First-principles data

copper (#225), Zr_Cu-H_i pair, 108-site supercell, pair separation 2.07 Å, 4 common host neighbors, H coordinated by 5 Cu; RPBE on rescaled r²SCAN geometries (remark: not checked against measurements); E_bind (> 0 attractive, < 0 repulsive) 0.090 eV